At the DD-RSH-CAM level, Y replacing Ga in GaAl₇N₈ in Cm, monoclinic (an ordered alloy) shows a highest stable charge state of 1 e and a lowest stable charge state of 0.00 e.
At the HSE06 level, Ge replacing Nb in B-niobium pentoxide in C2/c, monoclinic (remark: not checked against measurements) shows a highest stable charge state of 1 e and a lowest stable charge state of -1 e.
At the r²SCAN with HSE06 band edges level, a Cl interstitial defect in zinc-blende gallium arsenide (remark: a lower state may be missing) shows a highest stable charge state of 1 e and a lowest stable charge state of -1 e.
According to DD-RSH-CAM, Mg replacing Ge in argutite (germanium dioxide) (remark: a further charge may be stable) has a highest stable charge state of 0.00 e and a lowest stable charge state of -2 e.
According to HSE06, In replacing C in zinc-blende silicon carbide (remark: a charge may not be stable; not checked against measurements) has a highest stable charge state of 4 e.
At the DD-RSH-CAM level, Hf replacing Be in wurtzite beryllium oxide in P6₃mc, hexagonal (remark: a further charge may be stable) shows a highest stable charge state of 2 e and a lowest stable charge state of -4 e.
According to r²SCAN with HSE06 band edges, a Cu interstitial defect in tetragonal lead titanate in P4mm, tetragonal (remark: a lower state may be missing; a further charge may be stable) has a highest stable charge state of 3 e and a lowest stable charge state of 0.00 e.
At the r²SCAN+rVV10 with HSE06 band edges level, Br on Se's site in 2H-WSe2 in P63/mmc (remark: a further charge may be stable; this method missed its lab check) shows a highest stable charge state of 1 e and a lowest stable charge state of 0.00 e.